Simulation summary

Compound, Space group, Case, Theory, Remark, Electron affinity [eV], experimental value
(001) Ge2 O6 Ti1 surface, C2, 5.8 Å thick layer, LAK, -, 4.32, -
(010) Al2 B3 P5 surface, Cm, 6.8 Å thick layer, HSE06@PBE, -, 4.40, -
(11-20) Al2 N1 P1 surface, R3m, 3.5 Å thick layer, DFT-PBEsol, -, 3.26, -
(110) indium mononitride surface, F-43m, 10.7 Å thick layer, DFT-PBE, -, 4.80, InN (P63mc): electron affinity = 5.8 eV (approximate)
mercury(II) telluride, -, "slab model of the (110) surface, slab thickness of about 7 Å", DFT (LDA), -, 4.13, -
(11-20) Ge1 Mg4 Si1 surface, R-3m, 4.5 Å thick layer, DFT-HSE06, -, 3.07, -
(100) Hf1 O4 Sn1 surface, P-42_1m, 4.8 Å thick layer, HSE06@PBE, -, 5.15, -
Cd2Hg2SeTe3, R3m, "(11-20) surface, 9.3 Å film", DFT-r2SCAN, -, 4.17, -
Mo1 Se1 Te1, -, two-dimensional structure, DFT-PBEsol, doubtful, 4.13, -
(010) Ge2 S1 Te1 surface, Cm, 4.0 Å thick layer, revPBE, -, 3.74, -
wurtzite SiGe, P63mc, "(10-10) surface, 10.2 Å film, hydrogen-capped", DFT-PBEsol, -, 3.64, -
(11-20) Cd2 S1 Se1 surface, P3m1, 8.4 Å thick layer, LAK, -, 3.96, -
In5PAs3Sb, R3m, "(11-20) surface, 6.5 Å film", DFT-PBEsol, -, 4.56, -
Cl6 Lu1 Y1, C2, "two-dimensional structure, 4-layer", DFT (LDA), -, 3.76, -
(111) diamond cubic elemental silicon surface, Fd-3m, H-capped slab of thickness 9.5 Å, DFT-HSE06, -, 3.41, -
CdHg2S3, P3m1, "(11-20) surface, 6.3 Å film", DFT (LDA), -, 4.91, -